Task: estimate the EAM (force field) result for ferrite (Fe).
Answer: bulk modulus K 166 GPa
Measurements on it find a bulk modulus of 169.8 GPa (bcc).

Task: estimate the PET-MAD-S 1.6 (machine-learned potential) result for MgAuF3 (Pm-3m) (remark: without LO-TO splitting).
Answer: maximum zone-center phonon frequency (no LO-TO splitting) 525 1/cm

Task: estimate the PBEsol result for wurtzite MgS (starting from the wurtzite structure).
Answer: energy per atom referenced to the P63mc structure -7.30 meV/atom

Task: estimate the PBEsol result for hexagonal Na<sub>3</sub>Sb (P6<sub>3</sub>/mmc, hexagonal) (under biaxial strain of +1.6% in the (0001) plane).
Answer: lattice strain Δd/d<sub>0</sub> of the (0001) planes -0.286 %

Q: What does SevenNet-0 (machine-learned potential) give for rhombohedral Sn<sub>2</sub>Pd<sub>3</sub>Ge (R-3m, rhombohedral)?
A: The mean atomic volume is 18.7 A^3/atom.

Task: estimate the PET-OMat-S (machine-learned potential) result for TaWN2 (P-6m2).
Answer: heat of formation -0.69 eV/atom

Task: estimate the PBEsol result for InGa4As5 (I-4m2) (-3% biaxial strain in the (110) plane).
Answer: E<sub>strained</sub> − E<sub>unstrained</sub> 15.33 meV/atom and average in-plane stress (σ<sub>xx</sub> + σ<sub>yy</sub>)/2 (tensile > 0) -3.506 GPa

Q: What does PBE give for monoclinic VInAs (C2, monoclinic)?
A: The calculated bandgap is 0.00 eV.

Task: estimate the GFN1-xTB (tight binding) result for SiGe (P-3m1).
Answer: mean atomic volume 23.1 A^3/atom

Q: What does PBE give for monoclinic Co<sub>3</sub>NiSi<sub>8</sub> (C2/m, monoclinic) (+1% [100] uniaxial strain)?
A: The mean atomic volume is 13.0 A^3/atom.

Q: What does rSCAN give for tetragonal Si<sub>2</sub>Sb<sub>2</sub>O (I4/mmm, tetragonal)?
A: The electronic density of states near the Fermi level (within about 0.2 eV) is 0.316 states/eV per atom.

Q: What does r2SCAN give for rhombohedral AgAu<sub>3</sub>Se<sub>2</sub> (R-3m, rhombohedral)?
A: The crystallographic density D<sub>x</sub> is 11.58 g/cm^3, the average nearest-neighbor distance ⟨d<sub>NN</sub>⟩ is 2.719 angstrom, the a is 3.989 angstrom, the unit-cell parameter c is 26.75 angstrom and the average Au-site bond length (first coordination sphere) is 3.042 angstrom.

Task: estimate the r2SCAN result for orthorhombic CdCoV<sub>2</sub>O<sub>7</sub> (Ima2, orthorhombic).
Answer: largest atomic spin magnetic moment 2.700 μ_B

Q: What does PBEsol give for hexagonal ordered Sn<sub>0.25</sub>Ge<sub>0.75</sub> (P-6m2, hexagonal)?
A: The mean atomic volume is 25.7 A^3/atom.

Q: What does PBE give for tetragonal MgCu<sub>2</sub>S<sub>2</sub> (P-4m2, tetragonal) (cell parameters taken from MgCu<sub>2</sub>Se<sub>2</sub>)?
A: The average nearest-neighbor distance ⟨d<sub>NN</sub>⟩ is 2.542 angstrom and the mean S-site bond distance (CN = 6) is 2.547 angstrom.

Task: estimate the LDA result for monoclinic Ta<sub>2</sub>NbVO<sub>10</sub> (Pm, monoclinic).
Answer: mean atomic volume 11.5 A^3/atom